| Formula | Space group | System | Theory | Remark | Result |
|---|---|---|---|---|---|
| Pb4SSe2Te | I4/mmm | - | r2SCAN meta-GGA | - | hole effective mass (harmonic mean over directions) 0.124 m₀ |
| Mg3P2(0001) surface | P-3m1 | 13.0 Å film | LAK | doubtful: it includes the strain energy of another functional's geometry | specific surface energy 0.7 J/m² |
| BiSb3Se2Te4 | R3m | - | MACE-MPA-0+D3(BJ) (machine-learned potential) | - | C44 23.39 GPa; Poisson's ratio (Hill) 0.274 |
| N3Ti2Zr | Immm | - | PET-OMat-S (machine-learned potential) | - | enthalpy of formation -1.7 eV atom⁻¹ |
| Bi5SbTe9 | Cm | ultrathin sheet, 2 layers | HSE06@PBE | - | ionization potential (IP) 5.0 eV |
| Cu | Fm-3m | (111) surface, 8.4 Å film | DFT (PBE) | - | average nearest-neighbor distance 2.547 angstrom; distance between the top and bottom atomic planes of the slab 6.216 angstrom; smallest interatomic separation 2.547 angstrom |
| Ge2O6Sn | C2 | - | HSE06 hybrid DFT | - | theoretical E_g 4.4 eV |
| Nb2O5 | P21/m | sheet, 1 layer | optB88-vdW | - | energy of cleavage 0.6 J/m² |
| AuCuSn2 | Pnnm | - | rev-vdW-DF2 | - | density of states N(E) averaged over approximately E_F ± 0.2 eV 0.321 states/eV per atom |
| TiIrO4 | I-4m2 | (100) surface, 7.7 Å film | DFT (PBE) | - | average nearest-neighbor distance 1.907 angstrom; distance between the top and bottom atomic planes of the slab 6.179 angstrom; smallest interatomic separation 1.779 angstrom |
| Al2B4MnV3 | Cm | - | DFT-LDA | doubtful: it includes the strain energy of another functional's geometry | ΔH_mix relative to Mn2AlB2 (Cmmm) and V2AlB2 (Cmmm) -15.29 meV per atom |
| LaCu2Si2 | I4/mmm | (100) surface, 4.2 Å film | DFT (PBE) | - | specific surface energy 1.4 J/m² |
| N5Ti4Zr(001) surface | Immm | 15.2 Å film | DFT (PBEsol) | - | specific surface energy 2.9 J/m² |
| Sc5Ta5Ge6 | Pm | neutral Sc vacancy (site 4 of 4), 32-atom cell | DFT (PBE) | - | density of states N(E) averaged over approximately E_F ± 0.4 eV 0.615 states/eV per atom |
| BiSbTe3 | - | neutral Bi on the Te site (next to 2 Bi and 1 Sb) in a sheet, 20-atom cell, from the pure elements | DFT (PBEsol) | - | defect formation enthalpy ΔH_f 1.0 eV |
| Ag2AlSc(110) surface | Fm-3m | 9.2 Å film | MACE-MPA-0 (machine-learned potential) | - | specific surface energy 1.1 J/m² |
| cubic AlN | F-43m | Ge atom occupying an Al lattice site, 3.7% Ge | DFT (PBEsol) | doubtful | M_tot per cell 0.328 μB; largest local spin magnetic moment μ_spin 0.007 μB |
| AgCuSn | I4/mmm | - | revTPSS | - | density of states N(E) averaged over approximately E_F ± 0.4 eV 0.330 states/eV per atom |
| MoReS4 | C2/m | ultrathin sheet, 2 layers | PBE+D3(BJ) | - | energy of cleavage 0.6 J/m² |
| Zr2CN | P4/mmm | neutral N interstitial, 32-atom cell, from the pure elements | r2SCAN+SOC | doubtful: it includes the strain energy of another functional's geometry | defect formation enthalpy ΔH_f 2.7 eV |
| Cu2SeTe | Pmm2 | neutral Se vacancy, 32-atom cell | r2SCAN meta-GGA | - | density of states N(E) averaged over approximately E_F ± 0.4 eV 0.453 states/eV per atom |
| cubic AsB(110) surface | - | 10.2 Å film | DFT (PBE) | - | specific surface energy 1.5 J/m² |
| TiW2(100) surface | Fmmm | 4.7 Å film | PET-OMAD-S (machine-learned potential) | - | specific surface energy 3.3 J/m² |
| InAlAs2 | R3m | - | DFT (PBEsol) | - | unit-cell edge length a 4.160 angstrom; c 40.82 angstrom |